Computed values

Calculations on orthorhombic Hf₄Ca₃SrO₁₂ [Pmc2₁, orthorhombic] with r2SCAN meta-GGA yield a compression modulus of 168 GPa.
With r2SCAN meta-GGA, we obtain for CoNiSi [Pmc21] a compression modulus of 222 GPa.
With r2SCAN meta-GGA, we obtain for triclinic Zn₇SnS₈H₈Cl₈ [P1, triclinic] a compression modulus of 11 GPa.
Calculations on tetragonal UCa₄ON₄ [I4/m, tetragonal] with r2SCAN meta-GGA yield a compression modulus of 112 GPa.
Calculations on tetragonal La₄Se [P4/nmm, tetragonal] with r2SCAN+rVV10 yield a compression modulus of 36 GPa.
Calculations on hexagonal SnPtAc [P6̄2m, hexagonal] with r2SCAN meta-GGA yield a compression modulus of 88 GPa.
With r2SCAN meta-GGA, we obtain for tetragonal Co₂Ti₂GeTe [I4̄2d, tetragonal] a compression modulus of 158 GPa.
Calculations on Hf5Re12Os12 [I-43m] with r2SCAN meta-GGA yield a compression modulus of 329 GPa.
Calculations on hexagonal MgCsI₃ [P6₃/mmc, hexagonal] with r2SCAN+rVV10 yield a compression modulus of 15 GPa.
With r2SCAN meta-GGA, we obtain for orthorhombic RuCoP₂ [Pmc2₁, orthorhombic] a compression modulus of 211 GPa.
Calculations on hexagonal Hf₄InN₃ [P6₃/mmc, hexagonal] with r2SCAN meta-GGA yield a compression modulus of 198 GPa.
With r2SCAN+rVV10, we obtain for orthorhombic ZnCdSeS [Pmc2₁, orthorhombic] a compression modulus of 65 GPa.
With r2SCAN meta-GGA, we obtain for orthorhombic Al₂CdSiP₄ [Pmn2₁, orthorhombic] a compression modulus of 87 GPa.
Calculations on Os2GeSi2 [Pbcn] with r2SCAN meta-GGA yield a compression modulus of 226 GPa.
Calculations on Ca3Ga2As2S2 [R-3m] with r2SCAN meta-GGA yield a compression modulus of 62 GPa.
Calculations on orthorhombic SnNi₂Y₆ [Immm, orthorhombic] with r2SCAN meta-GGA yield a compression modulus of 59 GPa.
With DFT-LDA, we obtain for tetragonal RuV₃Si₈ [P4/mmm, tetragonal] a compression modulus of 203 GPa.
Calculations on tetragonal CuO [P4₂/mmc, tetragonal] with r2SCAN meta-GGA yield a compression modulus of 167 GPa.
Calculations on Ir2PbSn3Ge2 [P21] with r2SCAN meta-GGA yield a compression modulus of 90 GPa.
With r2SCAN+rVV10, we obtain for orthorhombic WSb₂O₈ [Cmcm, orthorhombic] a compression modulus of 163 GPa.
With r2SCAN+rVV10, we obtain for monoclinic SrH₂S₃ [P2₁, monoclinic] a compression modulus of 32 GPa.
With r2SCAN+rVV10, we obtain for α-Rh₂As a compression modulus of 219 GPa.
Calculations on orthorhombic In₄Se₅S [Imma, orthorhombic] with r2SCAN+rVV10 yield a compression modulus of 49 GPa.
Calculations on rhombohedral Sc₄KSbAs₂Te₂ [R3̄m, rhombohedral] with r2SCAN meta-GGA yield a compression modulus of 56 GPa.